Computed values

formula  symmetry  functional  result
orthorhombic CsHoCdTe3  Cmcm  r²SCAN+rVV10  Vzz(Cs) 3.37 ×10²¹ V/m²; quadrupole asymmetry parameter for cesium 0.22; Cs quadrupolar coupling magnitude 0.279 MHz; highest ν_NQR(Cs) 0.060 MHz; Vzz(Cd) -5.02 ×10²¹ V/m²; quadrupole asymmetry parameter for cadmium 0.43
RbCoPaS3  Cmcm  r2SCAN meta-GGA  Vzz(Rb) -3.27 ×10²¹ V/m²; quadrupole asymmetry parameter for rubidium 0.96; Rb quadrupolar coupling magnitude 10.5 MHz; highest ν_NQR(Rb) 6.03 MHz; Vzz(Co) 6.28 ×10²¹ V/m²; quadrupole asymmetry parameter for cobalt 0.49
monoclinic KCoCrSe3  P21/m  r2SCAN meta-GGA  Vzz(K) -1.07 ×10²¹ V/m²; quadrupole asymmetry parameter for potassium 0.42; K quadrupolar coupling magnitude 1.57 MHz; highest ν_NQR(K) 0.806 MHz; Vzz(Co) -1.38 ×10²¹ V/m²; quadrupole asymmetry parameter for cobalt 0.86
orthorhombic Lu(OH)2Cl  Pnma  r²SCAN+rVV10  Vzz(Lu) 16.0 ×10²¹ V/m²; quadrupole asymmetry parameter for lutetium 0.04; Lu quadrupolar coupling magnitude 1347 MHz; highest ν_NQR(Lu) 289 MHz; Vzz(Cl) -5.46 ×10²¹ V/m²; quadrupole asymmetry parameter for chlorine 0.52
rhombohedral KBa2InI6  R3  r²SCAN+rVV10  Vzz(K) 0.41 ×10²¹ V/m²; quadrupole asymmetry parameter for potassium 0.00; K quadrupolar coupling magnitude 0.605 MHz; highest ν_NQR(K) 0.302 MHz; Vzz(In) 0.78 ×10²¹ V/m²; quadrupole asymmetry parameter for indium 0.00
tetragonal SrRhSn5  P4/mmm  r2SCAN meta-GGA  Vzz(Sr) 2.39 ×10²¹ V/m²; quadrupole asymmetry parameter for strontium 0.00; Sr quadrupolar coupling magnitude 17.6 MHz; highest ν_NQR(Sr) 2.94 MHz; Vzz(Rh) 1.54 ×10²¹ V/m²; quadrupole asymmetry parameter for rhodium 0.00
monoclinic BaHfCl6  C2/c  r²SCAN+rVV10  Vzz(Ba) 5.61 ×10²¹ V/m²; quadrupole asymmetry parameter for barium 0.09; Ba quadrupolar coupling magnitude 32.0 MHz; highest ν_NQR(Ba) 16.0 MHz; Vzz(Hf) -8.88 ×10²¹ V/m²; quadrupole asymmetry parameter for hafnium 0.22
rhombohedral AgNiS2  R-3m  r2SCAN meta-GGA  Vzz(S) 0.80 ×10²¹ V/m²; quadrupole asymmetry parameter for sulfur 0.00; S quadrupolar coupling magnitude 1.34 MHz; highest ν_NQR(S) 0.668 MHz